Simulation summary

With r²SCAN, we obtain for Y3CuSe2 (C2/m) a λ at the reflectance dip of 440 nm and a dip reflectance of 23 %.
With r2SCAN+rVV10, we obtain for C10H10Cl2HgN6O2 (P-1) a Cl quadrupolar coupling constant C_Q (absolute value) of 21.5 MHz and a highest-frequency Cl NQR line of 11.9 MHz.
Calculations on W2MnB2 (Immm) with r²SCAN yield an electron occupation of the 5d subshell per tungsten atom of 4.9, a normalized first moment of the occupied W 5d projected density of states about E_F of -3.84 eV, an electron occupation of the 3d subshell per manganese atom of 5.8, a normalized first moment of the occupied Mn 3d projected density of states about E_F of -2.73 eV, an electron occupation of the 2p subshell per boron atom of 2.6 and a normalized first moment of the occupied B 2p projected density of states about E_F of -5.18 eV.
With r2SCAN+rVV10, we obtain for CaCeBi (I4/mmm) a net magnetic moment μ of 0.60 μ_B/atom.